Simulation summary

CsCu₂NbTe₄ (Ama2) by r2SCAN+rVV10 -> volume 32.0 Å³ per atom
Bi₂Ge₃Se₆ (P2₁) by r2SCAN+D4 -> magnetic moment 0.00 μB per atom
zircon-type ScAsO₄ (I4₁/amd), temperature: 300 by Boltzmann equation in r2SCAN -> mean lattice thermal conductivity at 300 K by the Boltzmann equation in r2SCAN 10.30 W/(m K), lattice thermal conductivity in its worst direction at 300 K by the Boltzmann equation in r2SCAN 9.50 W/(m K), ratio of the best direction's lattice thermal conductivity to the worst's at 300 K by the Boltzmann equation in r2SCAN 1.25, mean width of the phonons, as a share of their frequency, at 300 K by the Boltzmann equation in r2SCAN 1.65 %, share of the lattice thermal conductivity that is tunnelling between modes at 300 K by the Boltzmann equation in r2SCAN 4.83 %
Cs2RbGaOS2 (P21/c) by an optimally tuned hybrid (PBE-based) -> tuned share of exact exchange at short range 34.2 %, spread of the Wannier function that it's tuned on 2.87 Å²
YZr₅O₁₂ (P1) by HSE06 -> calculated band gap with spin-orbit coupling 2.26 eV
NbSI₃ (C2) by r2SCAN+D4 -> magnetic moment 0.00 μB per atom
HfTaCAs (P6̄m2) by PBEsol -> density 12.73 g/cm³, energy above competing phases 13 meV/atom, states at Fermi level 0.166 per eV per atom
GaAs₃(011̄5) surface (R3m) by r2SCAN+rVV10 -> surface energy 0.40 J/m²
Al₃BS₆ (P6₃) by r2SCAN -> magnetic moment 0.00 μB per atom
NaMgScTeSe₂ (R3m) by r2SCAN -> magnetic moment 0.00 μB per atom
Ti₄NbN₄ (I4/m) by PBEsol -> shear modulus 153 GPa, Young's modulus 385 GPa
LiTaFe₂Si₂ (P3̄m1) by r2SCAN -> volume 13.4 Å³ per atom
BaRe₂O₈ (I4̄) by r2SCAN -> bulk modulus 24 GPa
TiSnO₄ (Cmmm) by r2SCAN -> magnetic moment 0.00 μB per atom
HfTi₃Nb₂Mo₂ (R3m) by r2SCAN -> volume 17.3 Å³ per atom
AgScSe₂ (R3̄m) by r2SCAN -> magnetic moment 0.00 μB per atom
Chevrel-phase Mo₃S₄ by r2SCAN+rVV10 -> formation energy -0.78 eV per atom
HfNb₅ (P3̄m1) by r2SCAN+rVV10 -> volume 18.5 Å³ per atom
V6W3Zn (P4/mmm) by r2SCAN -> formation energy -0.04 eV per atom
MgAl₂Zr₇N₁₁ (Cm), wavelength: 555, thickness: 200 by r2SCAN, for the best-conducting or the mean polarisation (remark: above a zero of ε1 at 1.72 eV that is too damped to count) -> energy of the lowest plasmon for the best-conducting or the mean polarisation 15.55 eV
Zn₂SnSiAs₄(211) surface (I4̄) by r2SCAN -> surface energy 0.80 J/m²
BiInTe (Pnma) by optB88-vdW -> volume 35.6 Å³ per atom
Nb₆V₃O₁₁ (P3̄m1) by r2SCAN+U -> magnetic moment 0.00 μB per atom
V₂O₅ (Pmmn) by G₀W₀@r2SCAN -> complexity factor of the electrons by G0W0 1.5, electron mass by G0W0, in the lightest direction 2.62 mₑ, assured complexity factor of the electrons by G0W0 1.4, assured density-of-states mass of the electrons by G0W0 4.11 mₑ
Li2HfTiRh2GeSi (R3m) by r2SCANh -> volume 13.9 Å³ per atom
gamma-TaON by r2SCAN -> share of the positive part of the expansion at 300 K that modes with a negative Grüneisen parameter cancel, by r2SCAN 38 %, mean linear thermal expansion at 300 K in the full quasi-harmonic approximation by r2SCAN 2.0 10⁻⁶/K
LiYMgWN₄ (P2₁/c) by r2SCAN -> static dielectric constant 11.8
CoTaRe₂O₅ (Pm) by r2SCAN+U -> calculated band gap 0.00 eV
TaRe₂B (Cmcm) by PBEsol -> volume 12.9 Å³ per atom
K2OsO4 (Pbam) by r2SCAN+rVV10 -> highest vibration at Γ, without the longitudinal shift 861 cm⁻¹
Ca₆MgNiPt (Immm) by r2SCAN -> density 3.23 g/cm³, energy above competing phases 35 meV/atom, cohesive energy 3.03 eV/atom, states at Fermi level 0.72 per eV per atom
Hf₂TiN₃ (I4/mmm), spin-orbit: if heavy by Eliashberg theory (on r2SCAN's linear response, with PBEsol's spin-orbit correction) -> superconducting temperature by isotropic Eliashberg theory 13.5 K, superconducting temperature by anisotropic Eliashberg theory in r2SCAN, with any correction for spin-orbit coupling 17.4 K, electron-phonon coupling λ 1.05, logarithmic mean energy of the phonons that couple in r2SCAN, with any correction for spin-orbit coupling 18.7 meV, Sommerfeld coefficient γ in r2SCAN, with any correction for spin-orbit coupling 9.83 mJ/(mol K²), London penetration depth without defects in r2SCAN, with any correction for spin-orbit coupling 41 nm